First-principles data

- ordered Mg0.4Zn0.6S0.6Te0.4(11-20) (space group R3m, No. 160), 4.1 Å thick: HSE06 ionization energy 6.58 eV
- Ti2BN (space group Cmcm), neutral N vacancy, 32-atom cell, from the pure elements: r2SCAN+rVV10 ΔEf 3.96 eV
- CsPdTe (space group C2/m), neutral Pd vacancy, 36-atom cell: AM05 density of states N(E) averaged over approximately EF ± 0.4 eV 0.514 states/eV per atom
- Cu5PdAu6In4 (space group Fmmm): PET-OMAD-S (machine-learned potential) shear modulus (VRH average) 22.09 GPa, VRH Young's modulus 62.60 GPa, maximum phonon frequency at Γ (simulation cell) 191.1 cm⁻¹, excess enthalpy over a mechanical mixture of Pmmm Pd3Au3In2 and Pmmm Cu3Au3In2 -2.223 meV atom⁻¹, ν_VRH 0.417, longitudinal wave velocity of the polycrystalline aggregate 3.401 km s⁻¹
- Mo5Nb3CN7 (space group Pm, No. 6), neutral antisite Nb on the Mo sublattice (site 2 of 5), 32-atom simulation cell: r2SCAN+SOC density of states N(E) averaged over approximately EF ± 0.4 eV 0.281 states/eV per atom
- SrTe3 (space group P-421m), (100) surface, 7.8 Å film: HISS calculated min. direct gap 2.011 eV
- ordered Sn0.25Ge0.625Si0.125 (space group Cm, No. 8), neutral Si vacancy, 32-atom simulation cell: PBEsol (remark: doubtful: it relaxed to a cell whose proportions differ from the given one's by over 8%) density of states N(E) averaged over approximately EF ± 0.4 eV 0.204 states/eV per atom
- ScNa2KBr6 (space group R3, No. 146), Zr dopant on a Sc site, 1 out of 4: HSE06 lattice parameter a 7.462 Å, lattice constant c 20.28 Å, average distance from the impurity site to the 6 nearest atoms 2.721 Å, ΔV_atom/V_atom 0.448 %
- SnNi3(0001) (space group P63/mmc, No. 194), 6.3 Å thick: PBEsol WF 4.81 eV
- tantalum diselenide (space group P-6m2, No. 187), Sb dopant on a Ta site (site 1 of 3), 1 out of 12: r2SCAN+D3(BJ) substitution energy 3.78 eV
- Co2RhLa6(11-20) (space group P-31m, No. 162), 7.0 Å thick: r2SCAN mean NN distance 2.537 Å, distance between the top and bottom atomic planes of the slab 5.301 Å, minimum interatomic distance 2.268 Å
- In3Pd2Sr2 (space group C2/m, No. 12): PBEsol density of states N(E) averaged over approximately EF ± 0.4 eV 0.509 states/eV per atom
- ordered Cs0.5K0.5CdSb0.5As0.5 (space group P1, No. 1): PBEsol atomic volume 31.5 Å3/atom
- Fe2YLaCGe2 (space group Cm, No. 8): r2SCAN θD^el 382.5 K
- CoRu4Hf5(101) (space group P4/mmm, No. 123), 6.3 Å thick: PBEsol density of states N(E) averaged over approximately EF ± 0.2 eV 0.627 states/eV per atom
- Ta2CN (space group Cmc21): HISS density of states N(E) averaged over approximately EF ± 0.2 eV 0.429 states/eV per atom
- Cu4AgNi (space group P-3m1, No. 164): MACE-MPA-0 (machine-learned potential) heat of formation 0.09 eV/atom
- Ge6S3SeTe2 (space group Pm, No. 6), neutral Se vacancy, 48 atoms per supercell, pure elements as reference: PBEsol ΔEf 2.28 eV
- SnCu2LaSb(110) (space group P4/nmm, No. 129), 8.8 Å thick: r2SCAN+SOC (remark: doubtful: it includes the strain energy of another functional's geometry) specific surface energy 0.87 J/m2
- neptunium triiodide (space group Cmcm, No. 63), sheet, layer count 1: HSE06+D3(BJ) calculated band gap 2.73 eV
- Ga5CoIr6(001) (space group Immm, No. 71), 12.7 Å thick: HSE06 density of states N(E) averaged over approximately EF ± 0.2 eV 0.253 states/eV per atom, electron spin polarization in an energy window around EF 2.96 %, largest single-site spin moment (m_max) 2.255 Bohr magnetons
- AuAgCs2Br3Cl3 (space group Fmm2, No. 42): r2SCAN harmonic average of the effective mass of holes over crystal directions 0.322 mₑ, excess enthalpy over a mechanical mixture of I4/mmm Cs2AgAuCl6 and I4/mmm Cs2AgAuBr6 3.819 meV atom⁻¹
- Ga2Pt3Sr (space group P6/mmm, No. 191): AM05 atomic volume 18.0 Å3/atom
- ordered Sr0.5Ca0.5SnO3 (space group Pmn21, No. 31), N dopant on an O site (site 4 of 4), 1 out of 24: WC total spin magnetic moment of the cell 1 Bohr magnetons, largest single-site spin moment (m_max) 0.803 Bohr magnetons
- Bi3Pd4 (space group I4/mmm, No. 139): HSE03 density of states N(E) averaged over approximately EF ± 0.2 eV 0.277 states/eV per atom
- AgAuCa6 (space group I4/mmm, No. 139): r2SCAN lattice parameter a 5.267 Å, lattice constant c 19.06 Å
- AuPd4Nb5 (space group P4/mmm, No. 123): PET-OMAD-S (machine-learned potential) lowest ω_opt(Γ) (< 0 if imaginary) 48.67 cm⁻¹
- disilicon carbide(100) (space group I-4m2, No. 119), 9.7 Å thick: r2SCAN+rVV10 specific surface energy 1.65 J/m2
- In8N5P3 (space group Pm, No. 6), neutral interstitial Cu atom, 32 atoms per supercell, pure elements as reference: PET-OMat-S (machine-learned potential) ΔEf 0.70 eV
- NaCuF3 (space group Pnma): r2SCAN+D4 largest single-site spin moment (m_max) 0.786 Bohr magnetons
- NiCaSb2 (space group P4/nmm, No. 129): HISS calculated band gap 0.00 eV
- ordered NbW0.2Mo0.8 (space group P4/mmm, No. 123): PBEsol lowest ω_opt(Γ) (< 0 if imaginary) 49.90 cm⁻¹